{"formula": "BaSrMgSi2O7", "sg": "P21, monoclinic", "case": "at a temperature of 300 K", "xc": "r2SCAN", "lattice thermal conductivity (a) [W/(m K)]": 1.9, "lattice thermal conductivity (b) [W/(m K)]": 3.1, "lattice thermal conductivity (c) [W/(m K)]": 3.1}
{"formula": "CaLaCrTiO6", "sg": "Pc, monoclinic", "xc": "r²SCAN+U and HSE06", "largest shear thickness coupling k2 [%]": 0.3, "largest clamped film e31f [C/m²]": 0.42, "largest harvesting figure [GPa]": 0.74}
{"formula": "Cr3Si-type Nb3Pt", "xc": "r2SCAN", "plasma energy [eV]": 2.8, "root mean square Fermi speed [×10⁶ m/s]": 0.18, "coupling weighted logarithmic mean phonon energy [meV]": 13, "coupling weighted root mean square phonon energy [meV]": 16, "lambda times mean square phonon energy [meV²]": 570, "phonon energy below which half of lambda lies [meV]": 12}
{"formula": "Ce(HPO3)2", "sg": "P-3m1, trigonal", "xc": "r²SCAN+rVV10", "remark": "has imaginary modes", "most imaginary phonon frequency [cm-1]": -54, "highest phonon frequency [cm-1]": 2495, "highest longitudinal phonon frequency at gamma [cm-1]": 2495}
{"formula": "BaGa2SiS6", "sg": "P1", "xc": "r2SCAN", "remark": "signs depend on the cell's orientation", "second-harmonic coefficient (d31) [pm/V]": -3.56, "second-harmonic coefficient (d14) [pm/V]": -2.58, "second-harmonic coefficient (d13) [pm/V]": -2.52, "second-harmonic coefficient (d32) [pm/V]": 1.10}
{"formula": "ScSb3S6", "sg": "P21/m, monoclinic", "xc": "r²SCAN and r²SCAN+rVV10", "highest polar longitudinal frequency [cm-1]": 369}
{"formula": "Na2TiOS2", "sg": "P21/c, monoclinic", "xc": "r2SCAN", "remark": "without LO-TO splitting", "top optical phonon [cm-1]": 811}
{"formula": "jadeite (NaAlSi2O6)", "sg": "C2/c, monoclinic", "xc": "r2SCAN", "rms displacement at 298 K (Si, a) [Å]": 0.056, "rms displacement at 298 K (Si, b) [Å]": 0.058, "rms displacement at 298 K (Si, c) [Å]": 0.057, "rms displacement at 298 K (O, a) [Å]": 0.072, "rms displacement at 298 K (O, b) [Å]": 0.075, "rms displacement at 298 K (O, c) [Å]": 0.074}
{"formula": "Cu2TeSe3", "sg": "Cc, monoclinic", "xc": "r²SCAN + spin-orbit coupling", "remark": "The undoped crystal's own electrons and holes change the coefficient by 10 μV/K or more up to 10¹⁹ per cm³ at 600 K and up to 10²⁰ at 900 K, and the second set's often at heavier doping and lower temperature too. Those values hang on the gap, and on giving electrons and holes the same relaxation time. r2SCAN usually makes a gap too narrow. HSE06 gives these bands a gap of 0.97 eV", "undoped Seebeck coefficient (300 K) [μV/K]": -217, "undoped Seebeck coefficient (600 K) [μV/K]": -70, "undoped Seebeck coefficient (900 K) [μV/K]": -6}
{"formula": "Fe14O15 (iron oxide)", "sg": "P-1, triclinic", "case": "at a temperature of 600 K", "xc": "r²SCAN+U", "frequency below which heat is carried in 100 nm grains (50%) [cm-1]": 73, "frequency below which heat is carried in 100 nm grains (90%) [cm-1]": 200}
{"formula": "Ba5As2O2", "sg": "Ima2, orthorhombic", "xc": "r²SCAN+rVV10 and r²SCAN", "elastic constant (C44) [GPa]": 23.5, "elastic constant (C55) [GPa]": 15.9, "elastic constant (C66) [GPa]": 19.5}
{"formula": "Ag2FeF5", "sg": "Immm", "xc": "r²SCAN+U", "net moment [μB/atom]": 0.00}